acetone adsorbed on bare cubic TaN(100), distorted, coverage 0.65 per nm², intact by r²SCAN+rVV10 (remark: this method missed its lab check; the thin slab distorts; the surface is metastable, as it has a lower form) => adsorption energy (negative if bound) -2.38 eV